First-principles data

At the r²SCAN level, CoGe2 (space group Pnnm) shows a worst-axis ρ_0λ of 30.5 ×10⁻¹⁶ Ω m² and a spin polarization P of the electric current of 96 %.

At the r²SCAN level, rhombohedral La2Rh3Sn (space group R-3m) shows a worst-axis ρ_0λ of 17.6 ×10⁻¹⁶ Ω m².

At the r²SCAN level, hexagonal Al3Ba2Ga2Sr (space group P6_3/mmc) shows a worst-axis ρ_0λ of 27.3 ×10⁻¹⁶ Ω m².

At the r²SCAN level, orthorhombic Ge3La3Pd2 (space group Cmcm) shows a worst-axis ρ_0λ of 92.9 ×10⁻¹⁶ Ω m².

According to r²SCAN, orthorhombic La4Pd3Si (space group Pmm2) has a worst-axis ρ_0λ of 69.6 ×10⁻¹⁶ Ω m².

At the r²SCAN level, Sr3Ag3Ga8 (space group Immm) shows a worst-axis ρ_0λ of 25.3 ×10⁻¹⁶ Ω m².

According to r2SCAN+rVV10, monoclinic Ba12PPt5 (space group C2/m) has a worst-axis ρ_0λ of 73.0 ×10⁻¹⁶ Ω m².

At the r²SCAN level, orthorhombic Pd3Sr2 (space group Cmce) shows a worst-axis ρ_0λ of 41.2 ×10⁻¹⁶ Ω m².

At the r²SCAN level, orthorhombic Pd3Rh2Y (space group Cmmm) shows a worst-axis ρ_0λ of 14.0 ×10⁻¹⁶ Ω m².

At the r²SCAN level, tetragonal PtSn3Y (space group I4mm) shows a worst-axis ρ_0λ of 71.8 ×10⁻¹⁶ Ω m².

According to r²SCAN, monoclinic B2Co2Y (space group C2/c) has a worst-axis ρ_0λ of 141 ×10⁻¹⁶ Ω m².

According to r²SCAN, orthorhombic Ag3Ba4Zn (space group Pmm2) has a worst-axis ρ_0λ of 44.4 ×10⁻¹⁶ Ω m².

According to r²SCAN, tetragonal MoPd12Zn3 (space group P4/mmm) has a worst-axis ρ_0λ of 33.9 ×10⁻¹⁶ Ω m².

At the r²SCAN level, rhombohedral nickel(III) sulfide (space group R-3c) shows a worst-axis ρ_0λ of 37.8 ×10⁻¹⁶ Ω m².

At the r²SCAN level, orthorhombic FeMoTi2 (space group Pmma) shows a worst-axis ρ_0λ of 47.3 ×10⁻¹⁶ Ω m².

According to r²SCAN, orthorhombic Li3Mg13 (space group Amm2) has a worst-axis ρ_0λ of 15.9 ×10⁻¹⁶ Ω m².

According to r²SCAN, hexagonal Bi3La10Sn3 (space group P-62m) has a worst-axis ρ_0λ of 62.7 ×10⁻¹⁶ Ω m² and a spin polarization P of the electric current of 74 %.

According to r²SCAN, SrCa2Au3 (space group Cmmm) has a worst-axis ρ_0λ of 11.1 ×10⁻¹⁶ Ω m².

According to r²SCAN, orthorhombic Ag5Se (space group Cmmm) has a worst-axis ρ_0λ of 27.2 ×10⁻¹⁶ Ω m².

According to r²SCAN, orthorhombic AgGd2Si3 (space group Imm2) has a worst-axis ρ_0λ of 46.6 ×10⁻¹⁶ Ω m².

According to r²SCAN, BaAu3In4 (space group P4/mmm) has a worst-axis ρ_0λ of 24.1 ×10⁻¹⁶ Ω m².

According to r²SCAN, monoclinic ordered Ni3Ga1.5Al0.5 (space group P2_1/m) has a worst-axis ρ_0λ of 13.9 ×10⁻¹⁶ Ω m².

According to r²SCAN, monoclinic Fe3Zn22 (space group C2/m) has a worst-axis ρ_0λ of 24.9 ×10⁻¹⁶ Ω m² and a spin polarization P of the electric current of 73 %.

At the r²SCAN level, orthorhombic In4IrRhSr2 (space group Amm2) shows a worst-axis ρ_0λ of 30.5 ×10⁻¹⁶ Ω m².

At the r²SCAN level, SrCrRuP2 (space group I-4m2) shows a worst-axis ρ_0λ of 139 ×10⁻¹⁶ Ω m².

At the r²SCAN level, rhombohedral La3Pt8Sb (space group R3m) shows a worst-axis ρ_0λ of 35.7 ×10⁻¹⁶ Ω m².

At the r²SCAN level, Ca3Ga9Ge2 (space group Immm) shows a worst-axis ρ_0λ of 18.3 ×10⁻¹⁶ Ω m².

At the r2SCAN+rVV10 level, hexagonal Bi2Ca3PdSn3 (space group P-62m) shows a worst-axis ρ_0λ of 24.8 ×10⁻¹⁶ Ω m².

At the r²SCAN level, orthorhombic Sb2Sc3 (space group Pnma) shows a worst-axis ρ_0λ of 49.5 ×10⁻¹⁶ Ω m² and a spin polarization P of the electric current of 33 %.

At the r²SCAN level, tetragonal N5NbY4 (space group I4) shows a worst-axis ρ_0λ of 18.4 ×10⁻¹⁶ Ω m².

At the r²SCAN level, orthorhombic NbZn4 (space group Imma) shows a worst-axis ρ_0λ of 28.1 ×10⁻¹⁶ Ω m².

According to r²SCAN, hexagonal CrRh3 (space group P6_3/mmc) has a worst-axis ρ_0λ of 11.1 ×10⁻¹⁶ Ω m².